First-principles data

RPBE gives Ru substituting for Al at the Σ9 (221)[1-10] symmetric tilt grain boundary in CsCl-type RuAl (one antisite atom per 0.80 nm²) (remark: not checked against measurements) an E_seg at the most stable segregation site, relative to a substitutional site in bulk RuAl (negative if bound) of -0.44 eV.